First-principles data

the gas-phase dissociation SiO(OH) → Si(OH) + O by CCSD(T)//ωB97X-D3(BJ) (remark: not checked against measurements) → dissociation energy at 0 K 5.65 eV
the gas-phase dissociation GeHFCl2 → GeHFCl + Cl by B2GP-PLYP-D3(BJ)//ωB97X-D3(BJ) (remark: not checked against measurements) → dissociation energy at 0 K 4.02 eV
ZrCl3(NH2) → ZrCl3 + NH2 (gas phase) by B2GP-PLYP-D3(BJ)//ωB97X-D3(BJ) (remark: not checked against measurements) → dissociation energy at 0 K 4.28 eV
the gas-phase dissociation ZrClBr3 → ZrClBr2 + Br by PBE0-D3(BJ)//ωB97X-D3(BJ) (remark: not checked against measurements) → dissociation energy at 0 K 4.20 eV
W(CO)(NH3) → W(CO) + NH3 (gas phase) by r²SCAN-D4//ωB97X-D3(BJ) (remark: not checked against measurements; a ground state's spin is unsure) → dissociation energy at 0 K 1.06 eV
HfCl3(NC4H8) → HfCl3 + NC4H8 (gas phase), ligand: pyrrolidino by ωB97M-V//ωB97X-D3(BJ) (remark: not checked against measurements) → dissociation energy at 0 K 4.19 eV
HfCl4(NH3) → HfCl4 + NH3 (gas phase) by ωB97M-V//ωB97X-D3(BJ) (remark: not checked against measurements) → dissociation energy at 0 K 0.98 eV
the gas-phase dissociation ReO2(OH) → ReO2 + OH by CCSD(T)//ωB97X-D3(BJ) (remark: not checked against measurements; some of this molecule's thresholds have a large triples correction) → dissociation energy at 0 K 5.22 eV